DFT results

| Crystal | Symmetry | Functional | ε_s |
|---|---|---|---|
| triclinic Na3SrW4O7N5 | P1, no. 1 | DFT (r2SCAN) | 55.6 |